| crystal | symmetry | system | theory | remark | ε(0) |
|---|---|---|---|---|---|
| RbAcSeTe | R3m | - | DFT (PBEsol) | - | 11.9 |
| In4S2TeSe3 | P1 | - | DFT (PBEsol) | doubtful | 13.4 |
| CuPS$_{3}$ | P4$_{2}$/mnm | [001] axis strained uniaxially by +2.4% | DFT (PBEsol) | doubtful | 9.8 |
| Ba$_{3}$La$_{4}$O$_{9}$ | R3 | - | DFT (PBEsol) | - | 30.3 |
| CsZnInBr$_{2}$Cl$_{4}$ | C2 | - | DFT (PBEsol) | - | 7.6 |
| BeZnCd2SeTe3 | Amm2 | - | DFT (PBEsol) | doubtful | 11.2 |
| Mg$_{2}$AgInSe$_{4}$ | I$\bar{4}$2m | (100)-plane biaxial strain: -0.75% | DFT (PBEsol) | doubtful | 9.2 |
| Mg$_{3}$HfTi$_{2}$N$_{6}$ | C2/m | - | DFT (PBEsol) | doubtful | 403.5 |
| Li$_{3}$H$_{3}$I$_{2}$ClBr$_{3}$ | Cm | (001)-plane biaxial strain: +1% | r2SCAN meta-GGA | - | 5.0 |
| MgLu$_{2}$GeO$_{6}$ | R3 | (0001)-plane biaxial strain: -2.4% | r2SCAN meta-GGA | - | 12.2 |
| ordered In$_{0.75}$Al$_{0.25}$P | I$\bar{4}$2m | - | r2SCAN meta-GGA | - | 11.8 |
| BaTiF$_{6}$ | Fm$\bar{3}$m | - | r2SCAN meta-GGA | - | 6.0 |
| Ba$_{2}$ZnO$_{3}$ | Pnma | - | DFT (PBEsol) | - | 18.1 |
| RbHS | P2$_{1}$/m | (010)-plane biaxial strain: -1.5% | DFT (PBEsol) | - | 6.7 |
| Ruddlesden-Popper Ba$_{2}$SnO$_{4}$ | - | (001)-plane biaxial strain: -0.8% | r2SCAN meta-GGA | - | 16.7 |
| MgV$_{2}$S$_{6}$ | C2/m | - | r2SCAN meta-GGA | doubtful | 17.3 |